DFT results

Q: What does r2SCAN give for Y3Mg4 (I4/mmm)?
A: The resistivity–mean free path product along the worst axis is 24.6 ×10⁻¹⁶ Ω m² and the current spin polarisation P is -6 %.

Q: What does r2SCAN give for Ga2Ni5Pd (No. 55)?
A: The formation enthalpy is -0.3 eV per atom.

Task: estimate the r2SCAN+U result for MgMn2O4 (No. 4).
Answer: magnetization M 0.0 Bohr magnetons per atom
In the lab, MgMn2O4 (phase not stated) shows a saturation moment per atom of 0.029 μB (4.2 K, approximate).

Task: estimate the r2SCAN result for GaNSc2Ti (No. 123).
Answer: bulk modulus B 128 GPa

Task: estimate the r2SCAN result for Ca2Ir4Ge3Si (P-4m2).
Answer: nearest-neighbour bond length d(Ir–Ge) 2.44 Å, nearest-neighbour bond length d(Ir–Si) 2.44 Å and nearest-neighbour bond length d(Ca–Ge) 3.19 Å

Q: What does r2SCAN give for B2PV5 (No. 140)?
A: The G-modulus is 205 GPa, the E is 485 GPa, the transverse contraction ratio is 0.18, the density is 5.94 g/cm3, the bulk modulus is 254 GPa and the universal anisotropy index (5G_V/G_R + K_V/K_R − 6) is 0.03.

Q: What does r2SCAN+rVV10 give for CsKBr2F2 (I4mm)?
A: The calculated minimum direct energy gap is 2.62 eV.

Q: What does r2SCAN shifted to the HSE06 gap+SOC give for PoSSe (No. 11)?
A: The calculated onset–gap separation (E_onset − E_gap) is 0.31 eV, the direct absorption onset at α = 10 μm⁻¹ is 1.15 eV, the direct absorption coefficient at 589 nm is 50 per μm and the photovoltaic efficiency limit of a 0.5 μm film from direct optical transitions is 7.1 %.